Crystal; Space group; System; Functional; Remark; Result
orthorhombic Al4Au3MgCa2; C222; -; HISS; -; density of states within about 0.4 eV of the Fermi energy 0.409 states/eV per atom
ZrMoWO8; Cc; -; SCAN; doubtful: it includes the strain energy of another functional's geometry; E_f -2.64 eV/atom
Ca2MnBiO6; C2/m; -; TASK; -; net magnetization 0.36 μB per atom
ZrRb2Br6; -; (111) film, ≈12-Å-thick layer, indices in the ordered crystal's lattice basis; HISS; -; calculated smallest direct gap 4.482 eV
tetragonal Ni2CoCr; P4/mmm; -; GGA-PBEsol; doubtful; B_0 229 GPa
tetragonal Pd5ZrSc4; P4/mmm; Mg_Sc (site 2 of 2), 5% Mg doping; r2SCAN meta-GGA; -; density of states within about 0.4 eV of the Fermi energy 0.734 states/eV per atom
monoclinic TcRb2Cl2I4; C2/m; (1 1 0)-oriented surface, slab thickness = 12.2 Å; r²SCAN+SOC; -; E_vac − E_F 5.37 eV
cubic Al16Ir7Ti6; Fm-3m; Hg_Al (13-fold site), 1 of 16 replaced; optB88-vdW; doubtful: it includes the strain energy of another functional's geometry; ΔE_sub 2.45 eV